Calculated properties

r2SCAN with HSE06 band edges predicts that interstitial Ta in beta-Si3N4 (with the pure elements as reservoirs) (remark: a lower state may be missing; not checked against measurements) has a formation energy ΔE_f with the Fermi level at the center of the bandgap of 5.86 eV and an equilibrium charge state for a mid-gap Fermi level of 2 e.
r²SCAN gives an O atom (bonded to 3 Ga; 2.64 Å from the defect) at an O vacancy (charge +2; the missing O was bonded to 1 In and 2 Ga; nearest metals Ga at 1.8 Å, In at 2.3 Å, Ga at 2.7 Å, Ga at 2.8 Å and In at 3.2 Å) in amorphous In-Ga oxide (In:Ga = 1:1) (remark: not checked against measurements; a learned potential made the glass; includes a lasting rearrangement of the glass; without the cell's charged background, about 0.2 eV higher per unit of positive charge; with the core hole its sign may differ) an O 1s XPS binding energy shift (initial-state approximation) referenced to the mean of all O sites in the defect-free film of -0.10 eV and a defect-induced initial-state shift in the O 1s binding energy of the same atom of 0.06 eV.
rev-vdW-DF2 predicts that an ordered monolayer of the phosphonic acid C12H24F3O3P (R-PO(OH)2 → RPO3H* + H*, R = 12,12,12-trifluorododecyl, H* on a surface anion) on pristine m-WO3(001) (1.84 molecules per nm², 1 per cell) (remark: this kind of calculation missed its lab check; such changes were mostly too negative; protons moved, so the layer isn't quite the equation's product) has a ΔΦ (vacuum level shift, no band bending) of -0.96 eV.
PBE0-D3(BJ) gives gaseous GeH3(iPr) a d(Ge-H), centre to ligand of 1.533 Å, a d(Ge-C), centre to ligand of 1.962 Å, an intrinsic atomic orbital (IAO) charge of the central Ge atom of 0.47 e and a QTAIM charge on the central Ge of 1.40 e.